Calculated properties

| Crystal | Symmetry | Method | Result |
|---|---|---|---|
| monoclinic CoO₂ (cobalt oxide) | C2/m, no. 12 | r2SCAN+U+rVV10 and HSE06 | high-frequency dielectric constant ε∞ 8.23; ionic dielectric constant ε_ion 3.44; index of refraction (n) 2.87; linear birefringence 1.484; sub-gap reflectivity R 0.233; electronic polarizability volume 5.02 Å³ per formula unit |
| MgZnPtO4 | Imma | HSE06 hybrid DFT | high-frequency dielectric constant ε∞ 4.48; index of refraction (n) 2.12; linear birefringence 0.327; sub-gap reflectivity R 0.128; electronic polarizability volume 9.85 Å³ per formula unit |
| monoclinic V₂MnAg₂SrO₈ | C2/c, no. 15 | r2SCAN+U and HSE06 | high-frequency dielectric constant ε∞ 4.21; ionic dielectric constant ε_ion 8.59; index of refraction (n) 2.05; linear birefringence 0.047; sub-gap reflectivity R 0.119; electronic polarizability volume 23.3 Å³ per formula unit |
| CaZnO2 | Pnma | r2SCAN meta-GGA | high-frequency dielectric constant ε∞ 4.02; ionic dielectric constant ε_ion 15.9; index of refraction (n) 2.01; linear birefringence 0.015; sub-gap reflectivity R 0.112; electronic polarizability volume 5.70 Å³ per formula unit |